Computed values

hydroxylated monoclinic ZrO2(-111), with 4.5 bridging OH per nm², surface Zr atom (bonded to 6 O, and to I of the adsorbate; 1.5 Å below the adsorbate-free surface's top heavy atom) beside intact adsorbed SiH2I2, coverage 0.75 per nm² by HSE06 ΔSCF on r2SCAN+rVV10 geometries (remark: its lab check passed, but had no case like this; at best metastable, as a reacted form is lower; a bond of the surface opens; less sure for a transition metal in a compound) -> Zr 3d5/2 chemical shift referenced to the substrate's own Zr 3d5/2 line 0.06 eV